Simulation summary

La3Sn4 [Cmcm] (r2SCAN structure, axes a < b < c) was studied in HSE06 + Boltzmann transport with a constant mean free path (remark: the same calculation in r2SCAN missed its lab check), where its ordinary weak-field Hall coefficient at 295 K (negative if electron-like) (field along a) equals 2.12 ×10⁻¹⁰ m³/C, its ordinary weak-field Hall coefficient at 295 K (negative if electron-like) (field along b) equals 15.7 ×10⁻¹⁰ m³/C, its ordinary weak-field Hall coefficient at 295 K (negative if electron-like) (field along c) equals 11.4 ×10⁻¹⁰ m³/C and its ordinary weak-field Hall coefficient at 295 K (negative if electron-like) (averaged over directions) equals 9.75 ×10⁻¹⁰ m³/C.
Within harmonic transition-state theory on optB88-vdW//rev-vdW-DF2, the reaction Mo(N(CH3)2)4* → Mo(N(CH3)2)3* + N(CH3)2* on Mo(110) precovered with 3.4 N(CH3)2 per nm² (1.75 nm² cell) (remark: the same calculation in rev-vdW-DF2 missed its lab check on clean surfaces' barriers; may be too fast, as any rise to the separated fragments isn't counted) is found to have a log10 of the forward rate constant in s⁻¹ (200 °C) of 9.0, a log10 of the forward rate constant in s⁻¹ (300 °C) of 9.7, a log10 of the forward rate constant in s⁻¹ (400 °C) of 10.2 and a log10 of the reaction probability per collision from the gas (300 °C, if the layer doesn't block it) of -6.1.
Within optB88-vdW//rev-vdW-DF2, SiF4 on δ-Ni2Si(100), Ni-terminated, in the b < a < c axis setting (remark: the same calculation in rev-vdW-DF2 missed its lab check on binding energies) is found to have a harmonic free energy of adsorption at 10 Pa (200 °C) of 0.74 eV, a harmonic free energy of adsorption at 10 Pa (300 °C) of 0.95 eV and a harmonic free energy of adsorption at 10 Pa (400 °C) of 1.15 eV.
the 180° domain wall on the (10-10) plane in wurtzite BN (the zigzag inversion boundary IDB*, at +4% biaxial strain across the polar axis) was studied in r2SCAN+rVV10 (remark: this method missed its lab check), where its expansion across the wall equals 5 pm.
Si_O in ordered Hf0.5Zr0.5O2 [Cmmm] (on the 4g site with 1 Hf + 2 Zr neighbours at a mean 2.10 Å, in the growth that favours it most, with chemical potentials relative to the elements of -0.02 eV for Si and -4.64 eV for O) was studied in r2SCAN with HSE06 band edges (remark: the host itself is unstable; the chemical potentials are unsure; not checked against measurements), where its formation energy with Fermi level at valence band top (charge -2) equals 13.74 eV, its formation energy with Fermi level at valence band top (charge -3) equals 18.29 eV and its formation energy with Fermi level at valence band top (charge -4) equals 23.02 eV.
the gas-phase dissociation BCl(OEt)⁺ → B(OEt)⁺ + Cl was studied in ωB97M-V//ωB97X-D3(BJ) (remark: not checked against measurements), where its dissociation energy at 0 K equals 5.61 eV.
Within PBE0-D3(BJ)/SMD//B3LYP-D4 with no outer waters, the aqueous conversion of [Zn(HO2)3(H2O)2]⁻ (trigonal bipyramidal, singlet, ligand bound by 3 O, protonated at O ×3) to [Zn(HO2)2(H2O2)(OH)]⁻ (tetrahedral, singlet, ligand bound by 2 O and 1 OH, protonated at O ×3 and coordinated O) (balanced by liquid water; ligand, in any protonation state: peroxide) (remark: not checked against measurements) is found to have a standard Gibbs energy change at 25 °C of -10.1 kJ/mol.
The etch step *TiCl2 + *Cl → TiCl3(g) (the Ti is an adatom, and takes Cl from the terrace) on Ti(0001) with a terrace Cl coverage of 5.1 nm⁻² (1.19 nm² cell) was studied in rev-vdW-DF2//r2SCAN+rVV10 (remark: not checked against measurements; its electronic state is in doubt; r2SCAN+rVV10's magnetism here may be an artefact; the product is barely a minimum), where its reaction energy (to the adsorbed products, before desorption) equals 0.27 eV.
gaseous TaHF4⁻ (doublet, anion of: tetrafluorohydridotantalum) was studied in ωB97X-D3(BJ), where its zero-point energy equals 0.366 eV, its lowest harmonic wavenumber equals 52 cm-1 and its highest harmonic wavenumber equals 1783 cm-1.
Within r²SCAN, v_Ga in monoclinic gallium oxide (on the Ga site with 4 O neighbours at a mean 1.84 Å, net spin 1 μB at charge -2 and 0 μB at charge -3, in a metastable form at charge -3) (remark: one charge is never the lowest (negative U); the host also self-traps holes; such barriers missed their lab check, and real ones can be far lower) is found to have a Marcus capture barrier (hole capture at charge -3) of 0.06 eV.
Within PBEsol on HSE06 geometries, Au_Ga in IGZO [P2/m] (Ga and Zn ordered in rows, charge +1, spin 1/2, about Cs symmetry, nucleus: Zn with 4 O at 1.95 to 2.00 Å, 2.0 Å from the atom with the most spin, mean of 2 alike) (remark: the isotropic part lacks core polarization) is found to have an isotropic ⁶⁷Zn hyperfine coupling a of -9.10 MHz and an axial ⁶⁷Zn hyperfine coupling b (A∥ = a + 2b) of 2.72 MHz.
the reaction Ru(cyclo[C(C(CH3)2)CHCHC(CH3)CHCH])(chd)* → Ru(chd)* + cyclo[C(C(CH3)2)CHCHC(CH3)CHCH]* on Ru(10-11) (chd: 1,3-cyclohexadiene) was studied in RPBE//rev-vdW-DF2 (remark: close to its periodic image, so may depend on the cell's size; the top lies below the separated reactants or products), where its activation barrier from the adsorbed reactant equals -0.04 eV.
The recoil ejection of SiH2 from the surface of H/Si(100)-(2×1) (1 H per dimer atom) + HCl (1.7 nm⁻²) (kick along the outward normal to the group SiH2 as a whole, which has 2 Si-Si bonds to the surface and whose Si lies 1.82 Å below the highest atom, 1.18 nm² cell at 0 K) was studied in r2SCAN molecular dynamics (remark: this method missed its lab check on differences between elements' cohesive energies; the threshold for a recoil of one of its atoms alone could be quite different), where its threshold recoil energy equals 6.29 eV and its ratio of the threshold recoil energy to the frozen-atom removal energy equals 1.23.
B_S in ordered GeSe0.75S0.25 [P-1] (an ordered alloy, in the growth that favours it most, with chemical potentials relative to the elements of -0.38 eV for B and -0.6 eV for S) was studied in r2SCAN+rVV10 with HSE06 band edges (remark: not checked against measurements), where its formation energy with Fermi level at valence band top (charge +1) equals 3.34 eV, its formation energy with Fermi level at valence band top (charge 0) equals 3.78 eV, its formation energy with Fermi level at valence band top (charge -1) equals 3.86 eV, its formation energy with Fermi level at valence band top (charge -2) equals 4.56 eV, its formation energy with Fermi level at valence band top (charge -3) equals 5.53 eV and its formation energy with Fermi level in mid gap equals 3.11 eV.
WCl5 on clean NiAl(110) (coverage 1.08 per nm², intact) was studied in rev-vdW-DF2 (remark: the same calculation in r2SCAN+rVV10 missed its lab check), where its adsorption energy (negative if bound) equals -2.56 eV.
a Pca2_1 Hf0.5Zr0.5O2 (100) slab in vacuum (6 cation layers) (polar axis c, Hf and Zr in alternate planes, 1×2 cell, bare, doped with 1 Ti for Hf per 51 Å² cell, dopants in the second cation layer at the face with the lower vacuum level before doping) was studied in r2SCAN on r2SCAN+rVV10 geometries (remark: not checked against measurements), where its solution energy (taking up rutile TiO2 and giving off monoclinic HfO2) equals -0.036 eV per Ti and its change on doping in the vacuum-level step (face with the higher vacuum level before doping minus face with the lower vacuum level before doping) equals -0.04 eV.
an adsorbed tantalum cluster of 6 atoms on clean TaC(100) (lowest flat-lying form) was studied in r2SCAN+rVV10 (remark: the program warned about an electronic state), where its shortest Ta-Ta distance within the cluster equals 2.60 Å, its shortest distance to a surface C atom equals 2.03 Å, its net Bader charge on the cluster equals 1.86 e, its net Hirshfeld spin moment on the cluster equals 2.2 μB and its adhesion energy against the free cluster frozen in this shape (positive if bound) equals 23.23 eV.
Within r²SCAN, migration of the As_Si–v_Si pair in C54-titanium disilicide (path: the lowest for long-range travel along one line) (remark: a rival form or path lies close; not checked against measurements) is found to have a migration volume (positive if pressure raises the barrier) of 4.0 Å³, a slope of the migration barrier with tensile biaxial strain in the (001) plane of -68 meV/% and a slope of the migration barrier with tensile strain under uniaxial stress along [100] of -29 meV/%.
Within r²SCAN, an O atom (bonded to 3 In and 1 Zn; 2.68 Å from the defect) at an O vacancy holding one H (charge -1; as H on metal; the missing O was bonded to 2 In and 2 Zn; nearest metals Zn at 2.0 Å, In at 2.1 Å, In at 2.3 Å, Zn at 2.4 Å and Ga at 2.7 Å) in amorphous multicomponent oxide with In, Ga and Zn cations in a mole ratio of 2:1:2 (remark: such values missed their lab check; a learned potential made the glass; it may ionize in a larger cell; metals trap two of the electrons, and in HSE06 such forms are almost never as stable as charge +1) is found to have a quadrupole coupling C_Q of ¹⁷O of -2.69 MHz and a field-gradient asymmetry η of 0.40.
A C atom (in C4H12NSi; bonded to 3 H and N; one of 2 alike) of the adsorbed product of the step SiMe2(NMe2)2 → SiMe2(NMe2)* + NMe2* on pristine α-Al2O3(0001) (coverage 0.73 per nm²) was studied in r2SCAN+rVV10 (remark: the product may have lower forms), where its bond length C-H equals 1.09 Å, its bond length C-N equals 1.49 Å and its height above the adsorbate-free surface's top heavy atom equals 2.8 Å.
Within optB88-vdW//rev-vdW-DF2, the (100) facet of iridium monosilicide [Pnma] (outer planes as cut: Ir2/Si/Si/Ir2 at depths of 0.0/1.0/1.8/2.8 Å, axes: 5.6 × 3.3 × 6.3 Å) (remark: not checked against measurements) is found to have a surface energy (at mid-range chemical potentials) of 3.0 J/m².
Within optB88-vdW//rev-vdW-DF2, the dissociation of adsorbed CH2OH into adsorbed CH2 and OH on the Si-terminated NbSi2(10-12) surface (remark: the same calculation in rev-vdW-DF2 missed its lab check) is found to have an activation barrier from the adsorbed reactant of 0.79 eV.
Within r²SCAN, a Si dangling bond (backed by three O) with added H near the interface of nitrided SiO2 on Si0.75Ge0.25(110) strained to Si (6.1 Å into the amorphous SiO2 from interface 1) (remark: one site in one model; a lower structure may be missing; the same calculation in HSE06 missed its lab check) is found to have a binding energy (positive if bound) relative to a free H atom (charge 0 before and after) of 4.22 eV, a binding energy (positive if bound) relative to a free H atom (Fermi level at the VBM of Si0.75Ge0.25) of 4.22 eV, a binding energy (positive if bound) relative to a free H atom (Fermi level at mid-gap of Si0.75Ge0.25) of 4.22 eV and a binding energy (positive if bound) relative to a free H atom (Fermi level at the CBM of Si0.75Ge0.25) of 4.22 eV.
Within RPBE + harmonic transition-state theory on rescaled rev-vdW-DF2 geometries and vibrations, inward diffusion of F at the Si-terminated CoSi2(111) surface (2.0 F atoms/nm², from its most stable site up to 2.58 Å deep to that 2.58 to 5.16 Å deep) (remark: not checked against measurements; the thin clean slab is slightly more stable with its upper planes slid) is found to have a log10 of the rate constant in s⁻¹ (200 °C) of 6.8, a log10 of the rate constant in s⁻¹ (300 °C) of 7.9 and a log10 of the rate constant in s⁻¹ (400 °C) of 8.6.
Ta(CH3C(CH2)(CH3)N)(N(CH3)2)3 adsorbed on Si-terminated TaSi2(10-12) was studied in optB88-vdW//rev-vdW-DF2 (remark: the same calculation in rev-vdW-DF2 missed its lab check), where its formation energy (against Ta(s), CH4(g), NH3(g) and H2(g)) equals 5.07 eV.
Within B2GP-PLYP-D3(BJ)//ωB97X-D3(BJ), Br atom elimination from SiFBr2 upon gas-phase electron capture to leave the SiFBr⁻ anion (remark: not checked against measurements) is found to have a thermochemical threshold energy at 0 K of 1.18 eV.
Si3Ge (P-4m2) containing 1.5×10²¹ B atoms/cm³ in place of 12.5% of the Ge atoms (ordered alloy, periodic array of neutral dopants, at the undoped r2SCAN lattice, no spin-orbit coupling) was studied in TASK on r2SCAN geometries (remark: the same calculation in HSE06 missed its lab check), where its calculated change in the band gap on doping (between the host-like band edges) equals 0.006 eV.
Within B3LYP-D4/C-PCM, the first transition state in the aqueous cleavage of the Zr-O bond of Zr(OH)3-OSi(OH)3 (a cluster model of a silicate of Zr) by HCl (3 further explicit waters, etchant at 1 mol/L, its parts already together, a path on which the metal first binds the new group; at this point: Zr-Cl forms) is found to have a Zr-O distance (bond to the leaving group) of 1.992 Å, a magnitude of the imaginary frequency of 80 cm-1, a Zr-Cl distance (forming bond) of 3.703 Å and an angle between the forming bond and the bond to the leaving group of 73 degrees.
C_O in magnesium oxide [Fm-3m] (charge -2, Oh symmetry, local vibrational mode: the only one, 3-fold degenerate) was studied in r²SCAN, where its share of the mode's kinetic energy (on the defect's C) equals 0.79, its share of the mode's kinetic energy (on a Mg 2.06 Å from the defect's C, the highest in share of 6 such) equals 0.02, its share of the mode's kinetic energy (on a Mg 2.06 Å from the defect's C, the 2nd highest in share of 6 such) equals 0.02, its share of the mode's kinetic energy (on a Mg 2.06 Å from the defect's C, the 3rd highest in share of 6 such) equals 0.02, its share of the mode's kinetic energy (on a Mg 2.06 Å from the defect's C, the 4th highest in share of 6 such) equals 0.02 and its share of the mode's kinetic energy (on a Mg 2.06 Å from the defect's C, the 5th highest in share of 6 such) equals 0.02.
Within r2SCAN ΔSCF on r2SCAN+rVV10 geometries, a surface O atom (bonded to H and Si, and to Zr of the adsorbate; 0.2 Å above the adsorbate-free surface's top heavy atom) beside intact adsorbed ZrBr4 on OH-terminated α-cristobalite SiO2(101) bearing 4.9 single Si–OH groups per square nanometer (coverage 0.61 per nm²) (remark: its lab check passed, but had no case like this) is found to have a core-level O 1s binding energy (from the vacuum level of the adsorbate-free surface, calibrated to one measured line) of 539.83 eV, a core-level O 1s binding-energy shift (relative to the substrate's own line) of 1.86 eV, an initial-state part of the O 1s shift (relative to the substrate's own line) of 1.73 eV and a final-state (screening) part of the O 1s shift (relative to the substrate's own line) of 0.13 eV.
Within PBE0-D3(BJ)//ωB97X-D3(BJ), the gas-phase abstraction MoOCl3 + SiH3 → MoOCl2 + SiH3Cl (remark: the same calculation in ωB97M-V missed its lab check on transition metals' reaction enthalpies) is found to have a reaction enthalpy at 298 K of -120.7 kJ/mol.
wurtzite Al0.75Sc0.25N with C on 4.17% of the anion sites and O on 4.17% of the anion sites (stress-free, one quasi-random Al36Sc12C2N44O2 cell) was studied in PBEsol, where its longitudinal sound speed along c at open circuit equals 8.86 km/s.